## reaction AlCpCl* → AlCl* + (Cp)* on Al-terminated D023-ZrAl3(110)
rev-vdW-DF2 results
remark: this method missed its lab check
activation barrier from the adsorbed reactant: 0.35 eV